At the r²SCAN+U+rVV10 level, Cl₃LiTi (R32, #155) shows a crystallographic density D_x of 2.62 g/cm3 and an energy relative to competing phases of 27 meV per atom.
According to r²SCAN+rVV10, PSU₂ (R-3m, #166) has a crystallographic density D_x of 10.12 g/cm3, an energy relative to competing phases of -5 meV per atom, a cohesive energy of 6.19 eV atom⁻¹ and an electronic DOS g(E_F) of 0.68 per eV per atom.